crystal & symmetry & system & method & remark & result \\
\hline
SrCa3Pt & Pm-3m & - & PET-OMAD-S (machine-learned potential) & - & polycrystalline longitudinal elastic wave velocity vl 3.822 km/s; transverse acoustic velocity vT in polycrystalline form 2.133 km/s; θD from elastic constants 214.3 K \\
SrAgLiGe2 & I-4m2 & - & DFT (PBEsol) & - & C33 100.5 GPa; C44 42.07 GPa; ν (Hill average) 0.231; polycrystalline longitudinal elastic wave velocity vl 4.329 km/s; transverse acoustic velocity vT in polycrystalline form 2.559 km/s; θD from elastic constants 308.6 K \\
Sr3Mg2Cu2As4 & P-3m1 & - & PET-OMat-S (machine-learned potential) & without LO-TO splitting & highest Γ-point phonon frequency 278 1/cm \\
POFCl2 & P21/c & at 6 GPa & MACE-MPA-0+D3(BJ) (machine-learned potential) & without LO-TO splitting & highest Γ-point phonon frequency 1270 1/cm \\
NbNiCu2 & P4mm & with the lattice vectors of MoNiCu2 & r2SCAN meta-GGA & - & calculated band gap Eg 0.00 eV \\
In2Ga5P7 & R3m & - & HSE06 hybrid DFT & - & calculated minimum direct band gap 1.844 eV \\
Rb2LaBiTeS3 & Pm & - & DFT (PBEsol) & - & shear modulus (VRH average) 19.26 GPa; Young's modulus (Voigt–Reuss–Hill average) 48.50 GPa; largest normal-mode wavenumber at the simulation cell's Brillouin-zone center 239.3 1/cm; excess enthalpy over a mechanical mixture of P2/m Rb2LaBiTe4 and P2/m Rb2LaBiS4 11.97 meV atom⁻¹; ν (Hill average) 0.259; polycrystalline longitudinal elastic wave velocity vl 3.472 km/s \\
GeSi2 & P-3m1 & at 0.5 GPa & DFT (PBEsol) & - & cell volume per atom 20.7 Å3/atom \\
BaTa2As2O11 & R-3m & -1.2% (11-20) biaxial strain & HSE06 hybrid DFT & - & calculated band gap Eg 4.42 eV \\
ordered Cd0.125Hg0.5Zn0.375S & R3m & - & HSE06 hybrid DFT & - & calculated minimum direct band gap 1.166 eV; hole effective mass (harmonic mean over directions) 0.336 m0 \\
AgCr2BiF8 & I422 & - & M06-2X & - & magnetic moment 0.67 μB per atom \\
Hf2Nb2CN3 & Cmmm & - & r2SCAN+SOC & - & formation energy -1.38 eV/atom \\